DFT results

| Compound | Space group | Case | Method | Remark | Calculated band-gap energy [eV] |
|---|---|---|---|---|---|
| CdAgPO4 | No. 82 | - | r²SCAN+D3(BJ) | - | 1.65 |
| K5NCl2 | No. 166 | - | LAK | - | 0.00 |
| Ba2AgAs | R-3m | - | LDA | - | 0.51 |
| Ba3Hf3Sb2P4 | P-1 | - | PBEsol | - | 0.00 |
| Al7As2Sb5 | R3m | +2% uniaxial strain along [11-20], other dimensions held | HSE06 | - | 0.97 |
| KAgZn3O4 | Cm | +0.8% biaxial strain in the (010) plane | HSE06 | - | 1.71 |
| SrMoF6 | No. 148 | - | HSE06 | doubtful | 2.17 |
| HfPt2Au | No. 139 | (001)-plane biaxial strain: +1% | HSE06 | - | 0.00 |
| IrRhAl2 | No. 225 | - | HISS | - | 0.00 |
| KRbCdSnCl6 | No. 146 | - | HISS+SOC | - | 3.48 |
| SnCd3Se2Te2 | No. 160 | - | vdW-DF-cx | - | 0.00 |
| AgGa4AlS8 | No. 111 | - | PBEsol | - | 1.16 |
| InAl4Sb5 | No. 44 | - | r²SCANh | - | 1.76 |
| Ca2LaFeO6 | No. 225 | - | evGW0@r²SCAN | not the ground state | 2.59 |
| NbW | No. 227 | -3% uniaxial strain parallel to [001] | PBEsol+DMFT | - | 0.00 |
| MgZnHg4S5Se | Cm | - | r2SCAN | - | 0.51 |
| AuSbO4 | C2/c | - | HSE06 | - | 3.71 |
| SrCaSn2O6 | No. 44 | keeping the SrPbSn2O6 lattice | LDA | - | 1.77 |
| V2Al | No. 69 | - | PBEsol | - | 0.00 |
| BaIrPdO6 | No. 149 | (0001)-plane biaxial strain: -2.4%, cell clamped out of plane | BLYP | - | 0.00 |
| Sn2GePb5 | No. 35 | (001)-plane biaxial strain: +3%, cell clamped out of plane | HSE03 | - | 0.00 |
| InAl3P4 | Pmm2 | - | HISS | - | 2.46 |
| K2ThSnSeS3 | No. 6 | - | HSE06 | - | 1.97 |
| Ga2AlP2As | No. 156 | (0001)-plane biaxial strain: +3.6%, cell clamped out of plane | PBEsol+D3(BJ) | - | 0.87 |